Simulation summary

We ran r2SCAN with HSE06 band edges on a Zr-on-Ba antisite in Ba7Zr(BO3)6 in R-3 (3a (0, 0, 0), allowed μ_i giving the lowest defect ΔH_f) (remark: further charges may be stable) and found that its energy of formation for net charge +2 with the electron chemical potential at the VBM is -6.94 eV. When substitutional C on the P site in Sr3(BO3)P in P63/mmc (Δμ at the growth limit of lowest defect ΔH_f) is calculated with r2SCAN with HSE06 band edges, the energy of formation for net charge +2 with the electron chemical potential at the VBM is 2.53 eV, the energy of formation for net charge +1 with the electron chemical potential at the VBM is 2.75 eV, the energy of formation for net charge 0 with the electron chemical potential at the VBM is 3.71 eV and the energy of formation for net charge -1 with the electron chemical potential at the VBM is 5.58 eV.